DFT results

According to PBE0-D3(BJ)//ωB97X-D3(BJ), the gas-phase ion-pair formation e⁻ + NEt3 → CH3CHN(CH2CH3)2⁺ + H⁻ + e⁻ (parent molecule: triethylamine) (remark: not checked against measurements) has a thermochemical threshold energy at 0 K of 7.99 eV.

At the rev-vdW-DF2 on r²SCAN+rVV10 geometries level, one Rh atom on free-standing monolayer 1T-PtS2 with one S vacancy in the upper face (remark: the same calculation in r2SCAN+rVV10 missed its lab check) shows a binding energy (at its deepest site, against the free atom, positive if bound) of 4.77 eV, an energy relative to the free atom (at the transition state for passing through) of -2.40 eV, an energy relative to an adatom on the pristine sheet (at its deepest site) of -1.40 eV and an energy relative to an adatom on the pristine sheet (at the transition state for passing through) of 0.98 eV.

According to HSE06 on r²SCAN geometries, an In atom (neighbours O at 2.06, 2.16, 2.19, 2.27, 2.36 and 2.60 Å; nearest metal In at 3.40 Å; 4.03 Å from the defect) at an O vacancy (charge +1; the missing O was bonded to 1 In, 1 Ga and 2 Zn; nearest metals In at 1.8 Å, Zn at 2.2 Å, Zn at 2.6 Å, Ga at 3.0 Å and Ga at 3.6 Å) in a-InGaZnO (In:Ga:Zn = 3:1:2) (remark: not checked against measurements; a learned potential made the glass; this method's Ga and In couplings were 30 to 70% too small in two measured radicals; the isotropic part lacks core polarization; this form is never the stable one in HSE06) has an isotropic ¹¹⁵In hyperfine coupling of 53.7 MHz, a principal ¹¹⁵In hyperfine value (smallest in size) of 53.2 MHz, a principal ¹¹⁵In hyperfine value (middle in size) of 53.4 MHz and a principal ¹¹⁵In hyperfine value (largest in size) of 54.5 MHz.

At the r²SCAN level, a self-supporting film (orientation (111), thickness 1.76 nm) of rhodium (Rh) in Fm-3m, cubic (thickness: 8 atomic layers, top-side adsorbate: ordered N at 8 atoms/nm², temperature: 300 K, transport direction: [1-21]) (remark: not checked against measurements; magnetic here, unlike the bulk, perhaps spuriously; functionals differ widely on its moments; the adsorbed layer is unstable against desorbing as molecules) shows a ballistic conductance per width of 35.5 G₀/nm, a ballistic conductance per cross-sectional area of 1.57 ×10¹⁵ S/m², a ratio to the bulk's ballistic conductance per area of 0.679, a ratio to the bulk's conductivity (at the same constant relaxation time) of 0.479 and a share of the ballistic conductance in the majority spin channel of 48 %.

According to ωB97M-V//ωB97X-D3(BJ), gaseous Ir(CO)2 (name: dicarbonyliridium) (remark: not checked against measurements; unsure, as CCSD(T) disagrees) has an adiabatic electron affinity of 1.62 eV and an anion vertical detachment energy of 2.39 eV.

At the scalar-relativistic r²SCAN level, a free pair of neutral silicon and krypton atoms (positive sign corresponds to δ+ on Kr, lowest electronic state obtained) shows a dipole moment (1.1 Å apart) of 4.58 D, a dipole moment (1.2 Å apart) of 4.58 D, a dipole moment (1.3 Å apart) of 4.64 D, a dipole moment (1.4 Å apart) of 4.69 D, a dipole moment (1.5 Å apart) of 4.72 D and a dipole moment (1.6 Å apart) of 4.67 D.

According to DD-r²SCAN, substitutional Se (Se<sub>Si</sub>) in diamond cubic silicon (most stable geometry for each charge state) has a relaxation volume (charge +2, Fermi level at the valence band top) of 5.6 Å³, a relaxation volume (charge +2, Fermi level at the conduction band bottom) of 0.2 Å³, a slope of the formation energy with tensile biaxial strain in the (001) plane (charge +2, Fermi level at the valence band top) of -44 meV/% and a slope of the formation energy with tensile strain under uniaxial stress along [110] (charge +2, Fermi level at the valence band top) of -21 meV/%.

At the a collision-limit estimate on ωB97M-V//PBE0-D3(BJ) level, the gas-phase reaction TeH(SiH3) → TeH + SiH3 (remark: not checked against measurements; spin-orbit coupling is treated only roughly) shows a log10 of an upper bound on the high-pressure rate constant in s⁻¹ (200 °C) of -11.7, a log10 of an upper bound on the high-pressure rate constant in s⁻¹ (300 °C) of -6.8 and a log10 of an upper bound on the high-pressure rate constant in s⁻¹ (400 °C) of -3.3.